Within HSE06@PBE, GaHSiSr (P3m1, trigonal) is found to have a computed band gap of 0.98 eV.
Within DFT (PBE), the point defect Sn_{In} (4-fold site) in Ca₂In₂O₅ (Ima2, orthorhombic) (substitution level 1/8) is found to have a lattice constant a of 15.29 Å, a lattice constant b of 5.928 Å, a lattice constant c of 5.844 Å, a mean distance from the doped site to its 4 nearest neighbours of 2.059 Å and a change in volume per atom of 0.641 %.
Hg₅S₃Te₆Zn₄ (P1, triclinic) was studied in Stillinger-Weber (force field), where its transverse speed of sound in a polycrystal equals 1.723 km/s and its elastic Debye temperature equals 189.4 K.
Within DFT (PBE), C substituting for N (3-fold site) in InAl2N3 (Cmc21) (16.7% C) is found to have a net spin moment of the cell of 1 μB and a largest spin moment on one atom of 0.347 μB.